Task: estimate the r2SCAN (Freysoldt) result for threefold-coordinated F adjacent to Ti in polar HfO2 at Δμ(O) = −2 eV.
Answer: adiabatic detrapping energy of the first captured electron 2.10 eV, relaxation energy for the first trapped electron 0.876 eV and E_bind 0.0635 eV